{"formula": "rearranged form of amorphous Al2O3 with F", "case": "one impact of a neutral 35 eV Ar atom, incident along the normal, on a line that passes 1.32 Å from F 0.7 Å above the top and 1.45 Å from Al 0.5 Å below the top, slab at 0 K", "xc": "r2SCAN molecular dynamics", "remark": "not checked against measurements; one trajectory, not a mean; a learned potential made the glass", "number of original slab bonds still broken between the remaining atoms after relaxation": 3, "count of newly formed bonds among the remaining slab atoms after relaxation": 4}
{"formula": "cubic Rh", "sg": "Fm-3m", "case": "Pd randomly substituted for Rh, concentration of 25.0 per 100 host sites", "xc": "GGA-PBEsol", "theoretical density [g/cm3]": 12.6, "volume change relative to the perfect crystal with the same number of lattice sites (uncertainty at least 0.5 percentage points) [%]": 2.0}
{"formula": "Si-terminated tetragonal MoSi2(112) with Ir substituted for one first-layer Si atom", "case": "Ir moves off-site on relaxation", "xc": "r2SCAN+rVV10 on rescaled rev-vdW-DF2 geometries", "remark": "the same calculation in rev-vdW-DF2 missed its lab check on pure metals; a whole plane shifted sideways, so it may depend on the slab's size", "substitution energy of Ir for Si relative to bulk Ir and bulk Si [eV]": 1.24, "impurity segregation energy, E(this site) − E(same site type 4.4 Å deep) [eV]": -1.66}
{"formula": "diffusion of the pair of substitutional Si and a vacancy on Ti sites along the Σ5 (310)[001] symmetric tilt grain boundary in rock-salt TiN", "xc": "GGA-PBEsol", "remark": "not checked against measurements", "migration barrier along [001] [eV]": 3.09, "migration barrier along [1-30] [eV]": 3.15, "minimum migration barrier over directions, relative to the bulk value [eV]": -0.88, "migration barrier in the easiest direction minus the bulk's, plus the segregation energy [eV]": -1.75}
{"formula": "adsorbate-free Pt (111) facet", "case": "O atom (bonded to Mo, and to Pt of the surface) of intact adsorbed MoO2Cl2, coverage 0.94 × 10¹⁴ cm⁻²", "xc": "PBEsol ΔSCF on r2SCAN+rVV10 geometries", "remark": "not checked against measurements; partly dissociated, with a bond stretched by over 18%", "ΔBE(O 1s) vs. O bonded to Mo in MoO2Cl2(g) (adsorbate-free surface work function Φ added) [eV]": -2.63}
{"formula": "amorphous phase of In-Ga-Zn-O with 4:2:3 cation stoichiometry", "case": "O atom (bonded to 2 In and 1 Ga; 2.53 Å from the defect) at an O vacancy with one H 2.7 Å away (charge -1; as H on metal; the missing O was bonded to 1 In, 1 Ga and 1 Zn; the metals nearest to the vacant site are Zn at 1.8 Å, In at 1.8 Å, In at 2.8 Å, In at 2.9 Å and Ga at 3.1 Å)", "xc": "r²SCAN", "remark": "not checked against measurements; a learned potential made the glass; metals trap two of the electrons, and in HSE06 such forms are almost never as stable as charge +1; without the cell's charged background, about 0.2 eV higher per unit of positive charge; with the core hole its sign may differ", "initial-state ΔBE(O 1s) vs. the O mean in the defect-free film [eV]": -0.34, "initial-state ΔBE(O 1s) vs. the same atom without the defect [eV]": -0.13}
{"formula": "Al(CH3)3 on Al/Cu-terminated η2-CuAl(001) (axis setting b < c < a)", "xc": "RPBE//rev-vdW-DF2", "remark": "the same calculation in rev-vdW-DF2 missed its lab check", "ΔE_ads (negative for stable adsorption) [eV]": -0.37, "E_form (ref. Al(s), CH4(g), H2(g)) [eV]": 1.74}
{"formula": "cubic GaAs", "sg": "F-43m", "case": "P_As at the As core of the 30° Shockley partial dislocation, Burgers vector 1/6⟨112⟩, line along ⟨110⟩, glide plane (111), core structure: glide set, with its core atoms paired along the line, one defect per 16.0 Å of line", "xc": "r²SCAN", "shortest interatomic distance to P at the core in charge state 0 [angstrom]": 2.34, "Löwdin Q(P), core site, charge state 0 [e]": -0.07, "separation between the most favourable binding site and the centre of the dislocation core in charge state 0 [angstrom]": 4.4, "Voronoi excess volume, before segregation, of its most favourable core site at charge 0 [%]": -4.8}
{"formula": "one Cd atom on free-standing monolayer 1T-TiS2 with two S vacancies, one in each face and as close as they can be", "xc": "rev-vdW-DF2 on r2SCAN+rVV10 geometries", "remark": "the same calculation in r2SCAN+rVV10 missed its lab check; the empty opening is metastable", "Eb at the lowest-energy site, relative to the free atom (positive = bound) [eV]": 0.85, "ETS (through-sheet penetration, free atom = 0) [eV]": 0.82, "relative energy of the deepest site (zero: adatom on pristine sheet) [eV]": -0.54, "transition-state energy of through-layer migration, adatom on the pristine layer as reference [eV]": 1.13}
{"formula": "amorphous In-Ga-O with In:Ga = 3:1", "case": "In atom (bonded to 5 O at 2.02 to 2.27 Å), defect-free quenched configuration #6", "xc": "LAK on r2SCAN geometries", "remark": "such values missed their lab check, which had only other elements; a learned potential made the glass", "¹¹⁵In quadrupolar coupling constant C_Q [MHz]": -285}
{"formula": "HfO2:La,H (P21/c monoclinic) with 3.12% cation-site La and 1.56% anion-site H", "case": "zero stress, one Hf31LaO63H special quasirandom structure (SQS)", "xc": "HSE06 on r2SCAN+rVV10 geometries", "remark": "not checked against measurements", "relative energy with respect to the ferroelectric Pca2_1 phase [meV per formula unit]": -55.0}
{"formula": "monoclinic ordered Sc0.125Al0.875N", "sg": "Cm", "case": "Li(Al) center, atomically ordered alloy, substitution at the 2a Wyckoff site, 4 neighbouring N atoms, average site–N distance 1.91 Å", "xc": "HSE", "remark": "this charge state isn't settled", "d_min(Li–N), q = 0 [angstrom]": 1.94, "off-centre displacement of the Li atom at charge 0 [angstrom]": 0.20, "d_min(Li–N), q = -1 [angstrom]": 2.02, "off-centre displacement of the Li atom at charge -1 [angstrom]": 0.16, "d_min(Li–N), q = -2 [angstrom]": 2.00, "off-centre displacement of the Li atom at charge -2 [angstrom]": 0.02}